Computed values

When a H(i)-Ga(Mg) pair in MgO (charge -1, spin 1/2, about C3v symmetry, nucleus: Mg with 6 O at 2.01 to 2.12 Å, 4.29 Å from the atom with the most spin, mean of 3 alike) is calculated with PBEsol on HSE06 geometries (remark: this charge is never the stable one), the e²qQ/h for ²⁵Mg is -4.25 MHz and the spin density integrated over the atom's Voronoi cell is 0.011 electrons.